Simulation summary

DFT-HSE06 predicts that an orthorhombic YGe$_{3}$(110) slab (Cmcm) (3.9 Å film) has a work function of 3.27 eV.
DFT-r2SCAN predicts that a neutral Cl-on-Cu antisite defect (Cl$_\text{Cu}$) in tetragonal La$_{5}$Cu$_{4}$P$_{4}$O$_{4}$Cl$_{2}$ (I4/mmm) (38-atom cell) (remark: doubtful: the cell, or its vacuum, may be too small for this result) has a mean outward shift of the defect site's first shell of neighbours of 0.425 Å and a largest shift of a host atom of 0.854 Å.
DFT (LDA) predicts that an orthorhombic VCr(110) slab (Imma) (5.8 Å film) has a work function of 3.78 eV.
DFT (LDA) predicts that an I-for-Cl substitution (I$_\text{Cl}$) in a sheet of OsO$_{2}$Cl$_{2}$ (1 in 8) (remark: doubtful) has a net spin moment of the cell of 0.000 μB and a largest spin moment on one atom of 0.000 μB.
DFT-PBEsol gives a neutral Ge-on-Si antisite defect (Ge$_\text{Si}$) (site 8 of 9) in rhombohedral SnGe$_{4}$Si$_{9}$ (R3m) (42-atom cell, from the pure elements) a formation energy of -0.01 eV.
DFT-HSE06 predicts that a tetragonal SrIn$_{8}$(100) slab (I4/mmm) (9.8 Å film) (remark: doubtful: it includes the strain energy of another functional's geometry) has a surface energy of 0.35 J/m².
PBEsol+DMFT gives a rhombohedral TiMoC(11$\bar{2}$0) slab (R3m) (7.5 Å film) a largest lasting moment of a d shell in the paramagnet of 0.150 μB, a largest instantaneous moment of a d shell of 1.757 μB and a mass enhancement of the quasiparticles of 1.128.
MS2 predicts that Ga2Al3N5 (Imm2) has a mean electron effective mass of 0.25 electron masses.